Within r²SCAN+rVV10, the (001) surface of C12N2F10 in C2/c is found to have a surface energy of 0.20 J/m2.
The (001) surface of Fe14CoGe in Cmmm was studied in r²SCAN, where its surface energy equals 2.21 J/m2.
The (001) surface of Hf3Ag4Ga4 in Immm was studied in r²SCAN, where its surface energy equals 1.39 J/m2.
the AgTe3 (1 0 0) surface in No. 229 was studied in r²SCAN+rVV10, where its surface energy equals 0.37 J/m2.
Within r²SCAN, the NiCoMg (1 0 1) surface in No. 38 is found to have a surface energy of 1.76 J/m2.
The (011) surface of Y2Ir5B4 in Fmmm was studied in PBEsol, where its surface energy equals 2.23 J/m2.
Within r²SCAN+rVV10, the As4Se3 (1 0 2) surface in No. 62 is found to have a surface energy of 0.17 J/m2.
The (103) surface of Pr2AuP3 in Pnma was studied in r²SCAN, where its surface energy equals 0.86 J/m2.
Within r²SCAN, the GaTa3C (0 0 1) surface in No. 63 is found to have a surface energy of 2.63 J/m2.
Within r²SCAN, the GaAg2Ca (3 0 1) surface in No. 62 is found to have a surface energy of 0.90 J/m2.
Within r²SCAN+rVV10, the Ag2Th (0001) surface in No. 191 is found to have a surface energy of 1.49 J/m2.
The (11-20) surface of BaSiF6 in R-3m was studied in r²SCAN, where its surface energy equals 0.34 J/m2.
Within r²SCAN, the GaPtZr4 (1 0 1) surface in No. 124 is found to have a surface energy of 1.80 J/m2.
Within r²SCAN+rVV10, the beta-TaBiO4 (0 1 0) surface is found to have a surface energy of 0.85 J/m2.
the Co2Ge (2 1 0) surface in No. 62 was studied in RPBE, where its surface energy equals 1.35 J/m2.
the BaSi4O9 (10-10) surface in No. 150 was studied in r²SCAN, where its surface energy equals 2.96 J/m2.
the InPd3Zr8 (1 1 0) surface in No. 123 was studied in r²SCAN, where its surface energy equals 1.76 J/m2.
The (21-30) surface of ThRhAl in P-62m was studied in r²SCAN, where its surface energy equals 1.52 J/m2.
The (101) surface of Ag16Ga8B8SeS31 in P1 was studied in r²SCAN, where its surface energy equals 0.37 J/m2.
the OsLaGe3 (1 0 3) surface in No. 107 was studied in r²SCAN, where its surface energy equals 1.26 J/m2.
Within r²SCAN, the (10-10) surface of LaPd5 in P6/mmm is found to have a surface energy of 1.46 J/m2.
Within r²SCAN, the (201) surface of ScNiSn in Pnma (no spin) is found to have a surface energy of 1.35 J/m2.
Within r²SCAN, the NiMn2 (1 0 5) surface in No. 139 is found to have a surface energy of 1.68 J/m2.
Within r²SCAN, the GaCa4Li (3 1 1) surface in No. 216 is found to have a surface energy of 0.60 J/m2.